Within r²SCAN, defect complex V_O + 2 H near the heterointerface of an amorphous HfO2 film on amorphous InGaZn4O7 (1.8 Å from interface 1 on the amorphous InGaZn4O7 side) (remark: one site in one model; a lower structure may be missing; the passivant doesn't stay bonded at the defect; binding against interstitial H probably comes from the glass's unlike sites, not an attraction; not checked against measurements) is found to have an interstitial-H binding energy (positive if bound) relative to 2 separate H_i 5.8 Å into amorphous InGaZn4O7, Fermi energy at the a-InGaZn4O7 gap center of 0.79 eV.